Calculated properties

With r2SCAN, we obtain for TiTaWC3 (space group P-6) a density of states within about 0.2 eV of the Fermi energy of 0.901 states/eV per atom.
With HSEsol+SOC, we obtain for TiW2C2 (space group Immm) (on the lattice of TiNb2C2) a density of states within about 0.2 eV of the Fermi energy of 0.362 states/eV per atom.